First-principles data

Task: estimate the WC result for Mg2PtAg [Cmmm] (remark: doubtful).
Answer: DOS within ~0.2 eV of E_F 0.311 states/eV per atom and Fermi velocity averaged over the Fermi surface 9.037 10⁵ m/s

Q: What does r²SCAN give for Ti2Ni [I4/mmm]?
A: The DOS within ~0.2 eV of E_F is 0.703 states/eV per atom and the Fermi velocity averaged over the Fermi surface is 3.726 10⁵ m/s.

Q: What does GGA-PBEsol give for MoNi2Al [P4/mmm]?
A: The DOS within ~0.2 eV of E_F is 0.768 states/eV per atom and the Fermi velocity averaged over the Fermi surface is 3.865 10⁵ m/s.

Task: estimate the SCAN result for LaPd4Zn [Cmmm] (-4.5% biaxial strain in the (100) plane, other dimensions held).
Answer: DOS within ~0.2 eV of E_F 0.330 states/eV per atom

Task: estimate the OFR2 result for RhIn2 [Fm-3m].
Answer: DOS within ~0.2 eV of E_F 0.514 states/eV per atom and Fermi velocity averaged over the Fermi surface 8.486 10⁵ m/s

Task: estimate the DFT-LDA result for In4RhCu [I422].
Answer: DOS within ~0.2 eV of E_F 0.411 states/eV per atom

Q: What does WC give for L12 TiPd3 (remark: doubtful: the average over energy may be far from the value at the Fermi level itself, and can even change the other way)?
A: The DOS within ~0.2 eV of E_F is 0.593 states/eV per atom and the Fermi velocity averaged over the Fermi surface is 2.007 10⁵ m/s.

Q: What does DFT-LDA give for NbSiAs [P4/nmm] ((110) biaxial strain, ε = -3%)?
A: The DOS within ~0.2 eV of E_F is 0.183 states/eV per atom, the elastic strain energy is 41.76 meV atom⁻¹ and the average in-plane normal stress (+ tensile, − compressive) is -14.99 GPa.

Q: What does AM05 give for CsCl-type PdLi [Pm-3m]?
A: The DOS within ~0.2 eV of E_F is 0.360 states/eV per atom and the Fermi velocity averaged over the Fermi surface is 7.190 10⁵ m/s.

Q: What does HSE give for L12 TiPt3 [Pm-3m] (remark: doubtful)?
A: The DOS within ~0.2 eV of E_F is 0.214 states/eV per atom.

Task: estimate the r²SCAN result for VSi [Pnma] (on the lattice of TiSi).
Answer: DOS within ~0.2 eV of E_F 0.858 states/eV per atom

Task: estimate the vdW-DF-C09 result for Pd2AuAl3 [P4/mmm].
Answer: DOS within ~0.2 eV of E_F 0.256 states/eV per atom

Task: estimate the WC result for HfVW2 [F-43m].
Answer: DOS within ~0.2 eV of E_F 1.200 states/eV per atom and Fermi velocity averaged over the Fermi surface 4.849 10⁵ m/s

Task: estimate the vdW-DF3-opt2 result for Nb2W5 [R-3m] (+1% equibiaxial strain in (0001), other strain components zero).
Answer: DOS within ~0.2 eV of E_F 0.404 states/eV per atom, elastic strain energy 5.035 meV atom⁻¹ and average in-plane normal stress (+ tensile, − compressive) 5.871 GPa

Task: estimate the HSE result for NbP [Pnma] (on the lattice of WP).
Answer: DOS within ~0.2 eV of E_F 0.242 states/eV per atom

Task: estimate the GGA-PBEsol result for MgHg2O3 [P-3m1] (in the MgCd2O3 lattice).
Answer: DOS within ~0.2 eV of E_F 0.201 states/eV per atom

Q: What does DFT-LDA give for Y2Ir2Li [Immm]?
A: The DOS within ~0.2 eV of E_F is 0.410 states/eV per atom.

Q: What does HSE03 give for TaTiZn4 [Pmmm] (on the lattice of ZrTiZn4)?
A: The DOS within ~0.2 eV of E_F is 0.431 states/eV per atom.

Q: What does r2SCAN+rVV10 give for VPt2Ag [P4/mmm]?
A: The DOS within ~0.2 eV of E_F is 0.676 states/eV per atom and the Fermi velocity averaged over the Fermi surface is 4.904 10⁵ m/s.

Q: What does HSE12 give for V6AgNi [Pm-3]?
A: The DOS within ~0.2 eV of E_F is 0.801 states/eV per atom.

Task: estimate the DFT-LDA result for LaZn3In [I4mm].
Answer: DOS within ~0.2 eV of E_F 0.410 states/eV per atom

Task: estimate the DFT-LDA result for BaPt3O6 [Cmmm].
Answer: DOS within ~0.2 eV of E_F 0.292 states/eV per atom

Task: estimate the HSE result for Ir2PtNi [I-4m2].
Answer: DOS within ~0.2 eV of E_F 0.830 states/eV per atom and Fermi velocity averaged over the Fermi surface 4.588 10⁵ m/s

Q: What does OFR2 give for MoSi2C3 [P3m1]?
A: The DOS within ~0.2 eV of E_F is 0.239 states/eV per atom.